Simulation summary

We ran r2SCAN on SrNi2Al9 (P6/mmm) and found that its ρ_calc is 3.55 g/cm^3, its energy relative to competing phases is -4 meV per atom, its cohesive energy is 4.01 eV/atom and its DOS at E_F is 0.30 per eV per atom. When ZrTi2N4 (Cmcm, no. 63) is calculated with r2SCAN, the ρ_calc is 5.56 g/cm^3, the energy relative to competing phases is 12 meV per atom, the cohesive energy is 6.62 eV/atom and the DOS at E_F is 0.06 per eV per atom. When NdNiSiN (P4/nmm, no. 129) is calculated with PBEsol, the ρ_calc is 7.11 g/cm^3, the energy relative to competing phases is -51 meV per atom and the DOS at E_F is 0.46 per eV per atom. We ran r2SCAN+rVV10 on Tm2Te3 (Fddd) and found that its ρ_calc is 7.25 g/cm^3 and its energy relative to competing phases is -75 meV per atom. In experiments on NbSe2 (P63/mmc), the density is 6.3 g/cm³. When 3R-NbSe2 (R3m, no. 160) is calculated with vdW-DF3-opt2, the ρ_calc is 6.41 g/cm^3, the energy relative to competing phases is 6 meV per atom and the DOS at E_F is 0.95 per eV per atom. When LaRhIn2 (Cmcm, no. 63) is calculated with r2SCAN+rVV10, the ρ_calc is 8.56 g/cm^3, the energy relative to competing phases is -48 meV per atom, the cohesive energy is 4.61 eV/atom and the DOS at E_F is 0.40 per eV per atom. When BiZn2VO6 (P-1, no. 2) is calculated with r2SCAN+rVV10, the ρ_calc is 6.33 g/cm^3, the energy relative to competing phases is 9 meV per atom and the cohesive energy is 4.75 eV/atom. We ran r2SCAN on CaLaN4 (P4/mmm, no. 123) and found that its ρ_calc is 4.70 g/cm^3, its energy relative to competing phases is 59 meV per atom, its cohesive energy is 4.98 eV/atom and its DOS at E_F is 0.44 per eV per atom. Experimentally, CaZn2As2 (P-3m1) has a density of 5.06 g/cm³ (CaAl2Si2 type, X-ray density, X-ray diffraction). When CaZn2As2 (P-3m1) is calculated with r2SCAN, the ρ_calc is 5.12 g/cm^3, the energy relative to competing phases is -95 meV per atom and the cohesive energy is 2.95 eV/atom. When Ca7Bi3O2 (Cmmm, no. 65) is calculated with r2SCAN+rVV10, the ρ_calc is 5.30 g/cm^3, the energy relative to competing phases is 114 meV per atom, the cohesive energy is 4.10 eV/atom and the DOS at E_F is 0.32 per eV per atom. When ScTcSn4 (I4/mcm) is calculated with r2SCAN, the ρ_calc is 7.70 g/cm^3, the energy relative to competing phases is -62 meV per atom, the cohesive energy is 4.19 eV/atom and the DOS at E_F is 0.18 per eV per atom. Experimentally, Bi4Se2S (R-3m) has a density of 7.93 g/cm³ (laitakarite). When laitakarite (Bi4Se2S) is calculated with r2SCAN+D4, the ρ_calc is 8.05 g/cm^3, the energy relative to competing phases is 12 meV per atom and the DOS at E_F is 0.08 per eV per atom.